{"formula": "Ni₅AgCu₄Sb₂", "sg": "Cm", "xc": "HSE06 hybrid DFT", "formation energy per atom [eV/atom]": -0.04}
{"formula": "HfZr3Ti3Mg", "sg": "P3m1", "xc": "PET-MAD-S 1.6 (machine-learned potential)", "elastic stiffness coefficient c44 [GPa]": 21.98, "ν_H": 0.365, "longitudinal wave speed c_L in a polycrystal [km/s]": 4.292, "v_t (polycrystal) [km/s]": 1.979, "elastic Debye temperature θ_D [K]": 240.8}
{"formula": "PbHgTe₂", "sg": "C2/m", "xc": "r2SCAN meta-GGA", "volume per atom [Å³ per atom]": 31.6}
{"formula": "BaCo₄InO₇", "sg": "F-43m", "xc": "DFT (PBEsol)", "volume per atom [Å³ per atom]": 12.6}